Q: What does PBEsol give for monoclinic Sc2PdSi2 in C2/m (uniaxial strain ∥ [001]: +2.4%, transverse dimensions constant) (remark: doubtful: the average over energy may be far from the value at the Fermi level itself, and can even change the other way)?
A: The DOS near EF (about ±0.2 eV) is 0.727 states/eV per atom.

Q: What does r2SCAN+rVV10 give for HfSn2Te6 in C2/m (-1.5% uniaxial strain along [001]) (remark: doubtful)?
A: The DOS near EF (about ±0.2 eV) is 0.435 states/eV per atom.

Q: What does PBEsol give for B20 CrGe?
A: The DOS near EF (about ±0.2 eV) is 0.974 states/eV per atom, the degree of spin polarisation around EF is 29.04 % and the largest local magnetic moment (spin contribution) is 0.771 μ_B.

Task: estimate the SOGGA result for rhombohedral La2PdAgO6 in R-3 (with the lattice vectors of La2PdCuO6).
Answer: DOS near EF (about ±0.2 eV) 0.488 states/eV per atom

Q: What does WC give for monoclinic La2W2C3 in C2/m?
A: The DOS near EF (about ±0.2 eV) is 0.385 states/eV per atom.

Q: What does TASK give for orthorhombic CrNi3 in Pmmm ((001) biaxial strain, ε = +0.5%)?
A: The DOS near EF (about ±0.2 eV) is 1.294 states/eV per atom, the Fermi velocity averaged over the Fermi surface is 1.899 10⁵ m/s, the degree of spin polarisation around EF is 13.39 % and the largest local magnetic moment (spin contribution) is 2.814 μ_B.

Task: estimate the optB88-vdW result for Mo8Ru in I4/mmm.
Answer: DOS near EF (about ±0.2 eV) 0.934 states/eV per atom

Task: estimate the LDA result for Ti2Sn in P63/mmc (+1.2% biaxial strain in the (10-10) plane).
Answer: DOS near EF (about ±0.2 eV) 0.602 states/eV per atom, total energy per atom referenced to zero strain 3.650 meV atom⁻¹ and half-trace of the in-plane stress tensor (compression negative) 2.690 GPa

Task: estimate the PBEsol result for hexagonal Lu3NiGa2In3 in P-62m.
Answer: DOS near EF (about ±0.2 eV) 0.276 states/eV per atom

Q: What does PBEsol give for tetragonal BaSr2Ca3 in P4/mmm?
A: The DOS near EF (about ±0.2 eV) is 1.451 states/eV per atom.

Task: estimate the WC result for W2RuCo in P4/mmm.
Answer: DOS near EF (about ±0.2 eV) 0.835 states/eV per atom and Fermi velocity averaged over the Fermi surface 4.931 10⁵ m/s

Q: What does r2SCAN+rVV10 give for hexagonal Zr2AlO in P63/mmc?
A: The DOS near EF (about ±0.2 eV) is 0.567 states/eV per atom.

Q: What does BLYP give for tetragonal Hf4WN4 in I4/m?
A: The DOS near EF (about ±0.2 eV) is 0.180 states/eV per atom.

Task: estimate the r2SCAN result for Pb5C2Ge3 in R3m.
Answer: DOS near EF (about ±0.2 eV) 0.212 states/eV per atom

Task: estimate the PBEsol result for trigonal HgLi2AcBi2 in P-3m1.
Answer: DOS near EF (about ±0.2 eV) 0.396 states/eV per atom

Task: estimate the WC result for tetragonal Cu2Al5 in I4/mmm.
Answer: DOS near EF (about ±0.2 eV) 0.370 states/eV per atom